* Sc2Hf3N4 (space group #164): r2SCAN modulus of rigidity 144 GPa, elastic modulus (E) 354 GPa
* LaGdFe2O6 (space group #6): r2SCAN V/N 12.4 Å³ per atom